formula, symmetry, case, theory, remark, result
the reaction AlH3Cl* + Cu* → AlH2Cl* + CuH* on Al-terminated θ-CuAl2(001), -, -, optB88-vdW//rev-vdW-DF2, this method puts whole depositions too far uphill; the surface itself rearranges, ΔEr (each adsorbed species calculated separately) 0.07 eV
gas-phase reaction AlH2(OiPr) → AlH(OiPr) + H, -, -, a collision-limit estimate on PBE0-D3(BJ), not checked against measurements, log10 of the upper-bound first-order rate constant (s⁻¹) in the high-pressure limit at 200 °C -20.0; log10 of the upper-bound first-order rate constant (s⁻¹) in the high-pressure limit at 300 °C -13.6; log10 of the upper-bound first-order rate constant (s⁻¹) in the high-pressure limit at 400 °C -9.0
clean (111) surface of iridium, -, "O atom (in O3Ru; bonded to Ru, and to Ir of the surface; one of 2 alike) of reacted RuO4 (split into O3Ru (on Ir) and O (on Ir)), coverage 0.98 per nm²", r2SCAN ΔSCF on r2SCAN+rVV10 geometries, not checked against measurements; other products may be lower, "O 1s binding energy shift relative to O bonded to Ru in gas-phase RuO₄ (work function of the adsorbate-free surface added) -4.11 eV; initial-state O 1s chemical shift referenced to Ru-bonded O in the free RuO₄ molecule, after adding the surface's pre-adsorption work function -0.69 eV; screening term in ΔEB(O 1s) relative to Ru-bound O in RuO₄(g), with the adsorbate-free work function φ added to the Fermi-referenced EB -3.42 eV"
the reaction Ni(EtCp)2* → Ni(EtCp)* + (EtCp)* on Al/Ni-terminated NiAl(110), -, -, harmonic transition-state theory on RPBE//rev-vdW-DF2, the saddle is mainly another motion than the bond's breaking, log10 of the reverse reaction rate per site in s⁻¹ at unit coverages and 300 °C -2.5; base-10 logarithm of the reactive sticking coefficient at 300 °C -17.6
two-atom system of uncharged Co and Tc in free space, -, "lowest electronic state found, relative to the separate atoms", scalar-relativistic LDA, not checked against measurements, interaction energy at a separation of 0.25 Å 11701.1 eV; interaction energy at a separation of 0.3 Å 7506.8 eV; interaction energy at a separation of 0.35 Å 5029.5 eV; interaction energy at a separation of 0.4 Å 3495.3 eV; interaction energy at a separation of 0.45 Å 2487.7 eV; interaction energy at a separation of 0.5 Å 1819.1 eV
reaction of Si(NH₂)₃–N(CH₃)₂ (model compound for SiCN) with HF and the H₃O⁺ ion that cleaves the Si–N linkage in water, -, "3 further explicit waters, etchant at 1 mol/L, its parts already together, associative path", ωB97M-V/C-PCM//B3LYP-D4, "this method missed its lab check; probably overstates the barrier, as another protonated group would leave first; ωB97M-V's Si-N barriers are far below those from measured etch rates", "activation free energy at 25 °C (largest rise from the reactants or any earlier minimum) 37.4 kJ/mol; log₁₀(k_TST/s⁻¹) per bond (25 °C, [preassociated etchant] = 1 M) 6.2"
"SiH2(NEt2)2 adsorbed on Si(100)-(2×1), with one Cl on each dimer atom", -, "coverage 0.42 per nm², intact", ωB97M-V//r2SCAN+rVV10, not checked against measurements, binding energy to the surface (negative if bound) -0.58 eV
Mo on Si's site in a stack of amorphous SiO2 between Mo(110) electrodes with 1.8 more O per nm², -, "2.4 Å from the electrode's outer plane at interface 1, at a site bonded to 4 O, 8.9×10¹³ per cm²", r²SCAN, one site in one model; includes another atom's leaving its site, "number of electrons the electrode gains from the defect, from Bader analysis -0.78; shortest bond length of the Mo atom, to O 1.92 Å; Bader charge of the Mo atom 1.28 e"
"α-Al₂O₃ (0001) (hydroxylated, bridging OH: 15.3 nm⁻²)", -, "O atom (bonded to O of the surface; accepting 2 H bonds from O) of adsorbed atomic O, coverage 0.73 per nm²", r2SCAN ΔSCF on r2SCAN+rVV10 geometries, -, "O 1s CLS in the initial-state approximation, relative to the substrate peak 0.85 eV"
amorphous form of InGaZnO₄, -, "In atom (bonded to 5 O; 3.99 Å from the defect) at interstitial H (charge +1; as a hydroxyl; nearest metals Zn at 2.2 Å, Zn at 2.4 Å, Zn at 2.7 Å, In at 2.7 Å and In at 2.9 Å)", HSE06 on r2SCAN geometries, "such values missed their lab check, which had only other elements; a learned potential made the glass", indium-115 quadrupolar coupling C_Q 281 MHz
gaseous Al(hfac)Cl2, -, "10 Pa in 100 Pa of N2, hfac: hexafluoroacetylacetonate", unimolecular rate theory on r2SCAN-D4//PBE0-D3(BJ), the same calculation in ωB97M-V missed its lab check on main-group rates; faster routes may be missing, "upper bound on the total one-step unimolecular decomposition rate constant, as log10(k/s⁻¹), at 100 °C -30.8; upper bound on the total one-step unimolecular decomposition rate constant, as log10(k/s⁻¹), at 200 °C -19.9; upper bound on the total one-step unimolecular decomposition rate constant, as log10(k/s⁻¹), at 300 °C -12.9; upper bound on the total one-step unimolecular decomposition rate constant, as log10(k/s⁻¹), at 400 °C -7.9; lower bound on the temperature at which the total one-step unimolecular decomposition rate reaches 0.01 s⁻¹ 580 °C"
tetragonal P42/nmc phase of HfO₂ with 3.12% of the O sublattice left vacant without charge compensation, -, "stress-free, Hf32O62 cell", HSE06 on r2SCAN+rVV10 geometries, not checked against measurements, calculated band-gap energy (counting any defect levels) 2.17 eV
cleavage of the B–O bond in the borosilicate glass model cluster BF₂-OSi(OH)₃ by aqueous HF, -, "3 further explicit waters, etchant at 1 mol/L, associative path", DLPNO-CCSD(T)/CBS//B3LYP-D4 plus ωB97M-V/SMD solvation, "this method missed its lab check; in ωB97M-V/SMD it lies below a neighboring minimum, so is no barrier from that side", "Gibbs energy of activation for TS1 measured from the separated reactants (B-F formation and H transfer, 25 °C) 17.3 kJ/mol"
electron-induced heterolytic dissociation C₂HCl₃ → CCl₂⁻ + CHCl⁺ in the gas phase, -, parent molecule: trichloroethylene, CCSD(T)//ωB97X-D3(BJ), not checked against measurements, thermochemical threshold at 0 K 13.30 eV
4H-silicon carbide, -, "defect pair of a B-on-C substitution and a B-on-C substitution (B_C–B_C), in its lowest form at each charge", DD-r2SCAN, not checked against measurements, E(0/+1) - E_VBM 0.26 eV; pressure coefficient of the (+1/0) charge transition level with respect to the valence band edge 0 meV/GPa; ∂(E_CBM − ε(+1/0))/∂P 3 meV/GPa
the Σ61 (954)[-111] symmetric tilt grain boundary in fcc Cu, -, -, r2SCAN + Landauer transport, this method missed its lab check; a lower structure may exist, AR 0.133 fΩ m²; average reflection probability R 13.1 %; Landauer–Büttiker conductance per unit area 0.9809 ×10¹⁵ S/m²
gas-phase dissociative electron attachment e⁻ + Rh(iPr-amd)(CO) → Rh(iPr-amd)⁻ + CO, -, "iPr-amd: N,N'-diisopropylacetamidinato", B2GP-PLYP-D3(BJ)//ωB97X-D3(BJ), not checked against measurements; a ground state's spin is unsure, thermochemical threshold at 0 K 2.32 eV
polar orthorhombic (Pca21) HfO₂ with Ce on 6.25% of the cation sites, -, "(001) film at 0% biaxial strain, one quasi-random Hf30Ce2O64 cell, uniform polarization reversal with the polar and spacer layers swapping roles", r2SCAN+rVV10, -, average displacement of the anions with respect to the cations 0.558 Å; path-averaged Z* per anion -1.94 e
"antipolar orthorhombic (Pbca) ZrO2 with Sr on 6.25% of the cation sites and compensating vacancies on 3.12% of the O sites, with the dopants filling adjacent cation planes in turn, normal to the polar phase's b axis", -, "stress-free, Zr30Sr2O62 cell", HSE06 on r2SCAN+rVV10 geometries, not checked against measurements, "top of the occupied states relative to that of the polar Pca2_1 phase, anion-aligned -0.01 eV; conduction band minimum relative to that of the polar Pca21 phase (aligned at the anions) 0.19 eV"
gaseous CoCp(CO)(N2), -, name: carbonyl(cyclopentadienyl)(dinitrogen)cobalt, B2GP-PLYP-D3(BJ)//ωB97X-D3(BJ), not checked against measurements; the double hybrid and the other functionals disagree; a ground state's spin is unsure, vertical electron affinity (VEA) -1.08 eV
gaseous V(vinyl)Cl3, -, name: trichloro(vinyl)vanadium, B2GP-PLYP-D3(BJ)//ωB97X-D3(BJ), not checked against measurements, "ionisation energy (vertical) 8.16 eV; ionization energy (adiabatic, cation rearranged) 8.78 eV; vertical electron affinity (VEA) 2.72 eV; electron affinity (adiabatic) 3.20 eV"
gas-phase dissociative ionization e⁻ + AlHEt2 → AlEt2 + H⁺ + 2 e⁻, -, -, CCSD(T)//ωB97X-D3(BJ), not checked against measurements, thermochemical threshold at 0 K 17.21 eV
reaction Ru(acac)3* → Ru(acac)2* + acac* on Al-terminated RuAl(100), -, acac: acetylacetonate, harmonic transition-state theory on rev-vdW-DF2, "this method missed its lab check on barriers; the path may rise further; only an estimate, as no saddle converged", log10 kf(200 °C) in s⁻¹ 7.8; log10 kf(300 °C) in s⁻¹ 8.8; log10 kf(400 °C) in s⁻¹ 9.4; log10 of the reverse reaction rate per site in s⁻¹ at unit coverages and 300 °C -29.0; base-10 logarithm of the reactive sticking coefficient at 300 °C 0.0
LaCoSi₃, "I4mm, #107", r2SCAN structure, r2SCAN with spin–orbit coupling + Boltzmann transport with a constant relaxation time, the same calculation in r2SCAN missed its lab check on Hall coefficients for a constant mean free path, "295 K ordinary Hall coeff. (low field, B along a, − for electrons, + for holes) 0.877 ×10⁻¹⁰ m³/C; normal Hall coefficient at 295 K in a weak magnetic field parallel to c (negative for n-type conduction) 0.427 ×10⁻¹⁰ m³/C; orientation-averaged normal Hall coefficient at 295 K (low field, negative for n-type conduction) 0.727 ×10⁻¹⁰ m³/C"
gas-phase reaction WCl5(OiPr) → WCl4(OiPr) + Cl, -, -, CCSD(T)//PBE0-D3(BJ), -, bond-breaking enthalpy at 298 K 216.9 kJ/mol
reaction CoO(OH)₂(g) → CoO(OH)(g) + OH(g), -, -, B2GP-PLYP-D3(BJ)//ωB97X-D3(BJ), not checked against measurements; the double hybrid and the other functionals disagree, bond dissociation energy at 0 K 1.33 eV
a-SiO₂ slab with 4.1 surface OH per nm², -, "reaction O-H* + Mo(NtBu)2(NMe2)2 → O-Mo(NtBu)2(NMe2)* + HNMe2 (Mo(NtBu)2(NMe2)2 = bis(tert-butylimido)bis(dimethylamido)molybdenum) at a full inhibitor layer of trimethoxy(propyl)silane (bound by Si(nPr)(OMe)3 + H* → SiC5H13O2* + CH4O; 2.8 per nm²), less one molecule per cell,, 1.45 nm² cell", r2SCAN+rVV10, one patch of a glass that a learned potential made; the slab has a lower form, transition-state Bader charge of the reacting O atom -1.57 e; transition-state Bader charge of the reacting H atom 0.55 e; transition-state Bader charge of the reacting Mo atom 2.26 e; transition-state Bader charge of the reacting N atom -1.18 e
gas-phase ligand-exchange reaction HfF₄ + Zn(C₂H₅)₂ → Hf(C₂H₅)F₃ + Zn(C₂H₅)F, -, -, collision-limit rate theory on PBE0-D3(BJ)//ωB97X-D3(BJ), "not checked against measurements; no saddle was found, and the real rate may be far lower", "upper limit to log₁₀ k at 100 °C (high-pressure limit, k in cm³ molecule⁻¹ s⁻¹) -22.1; upper limit to log₁₀ k at 200 °C (high-pressure limit, k in cm³ molecule⁻¹ s⁻¹) -19.2; upper limit to log₁₀ k at 300 °C (high-pressure limit, k in cm³ molecule⁻¹ s⁻¹) -17.3; upper limit to log₁₀ k at 400 °C (high-pressure limit, k in cm³ molecule⁻¹ s⁻¹) -16.0"
niobium metal, "Im3̄m, #229", "substrate-free layer, 1.88 nm thick, parallel to the (110) plane, 8 atomic layers, 300 K, current along [1-1-1]", r²SCAN, not checked against measurements, width-normalized ballistic conductance 33.9 G₀/nm; ballistic conductance per unit cross-sectional area 1.40 ×10¹⁵ S/m²; ratio of ballistic conductance per cross-sectional area to that of the bulk 0.756; ratio of electrical conductivity to that of the bulk for a common constant relaxation time 0.626
near-interface Si dangling bond with three O back-bonds at SiO₂/Si-strained Si₀.₅Ge₀.₅(001), -, "3.6 Å into the amorphous SiO2 from interface 2, total charge 0, reaction: Si• + HF → Si-F + H", HISS, "one path at one site in one model; the released atom ends up bonded, not free; not checked against measurements", energy change from the isolated neutral dangling bond and gaseous HF to the initial state -0.37 eV; transition-state energy relative to the isolated neutral dangling bond and gas-phase HF 0.85 eV; reaction energy ΔEr with non-interacting reactants and non-interacting products -1.14 eV
hafnium dioxide, "Pca2₁, #29", "defect pair of a C-on-O substitution and a F-on-O substitution (C_O–F_O), in its lowest form at each charge", HSE, "unreliable, as a carrier is only weakly bound; not checked against measurements", "dΔE_f/dε for (001) in-plane biaxial strain (positive in tension), q = -3, εF = 0 at the VBM -124 meV/%; linear coefficient of E_f(ε) for uniaxial stress in the [100] direction, ε > 0 in tension, charge state -3, εF at the VBM 24 meV/%"
gas-phase dissociative ionization e⁻ + TaMeCl2 → TaCl2 + CH3⁺ + 2 e⁻, -, -, B2GP-PLYP-D3(BJ)//ωB97X-D3(BJ), not checked against measurements; a ground state's spin is unsure, thermochemical threshold at 0 K 12.79 eV